- cubic potassium magnesium fluoride (100)/hexagonal indium nitride (10-10) junction: r²SCAN+rVV10 with HSE06 band edges valence offset (film less substrate) -4.20 eV, conduction offset (film less substrate) 4.91 eV
- cubic calcium(110)/cubic Co2MnSi(110) junction: r²SCAN+rVV10 work of separation 2.13 J/m², shortest distance across 2.81 Å, contact potential -1.87 eV
- cubic barium stannate (100)/orthorhombic strontium pyrotantalate (010) junction, coincidence cell 2: r²SCAN+rVV10 with HSE06 band edges valence offset (film less substrate) 1.16 eV, conduction offset (film less substrate) -0.613 eV
- magnesium fluoride (110) with a niobium(110) overlayer: r²SCAN+rVV10 spacing 2.13 Å
- F-43m ZnS(110) on Fm-3m PbSe(110): r²SCAN+rVV10 with HSE06 band edges valence offset (film less substrate) -1.21 eV, conduction offset (film less substrate) 1.89 eV
- F-43m CuBr(110) on R-3c RhF3(10-14): r²SCAN+rVV10 with HSE06 band edges valence offset (film less substrate) 0.894 eV, conduction offset (film less substrate) -0.121 eV
- hexagonal titanium(0001)/hexagonal dihafnium sulfide (0001) junction: r²SCAN+rVV10 work of separation 4.05 J/m², shortest distance across 2.78 Å, contact potential 0.207 eV
- AlGaSb2(001) contacted by dysprosium: DFT (r2SCAN) interface energy -2.56 J/m²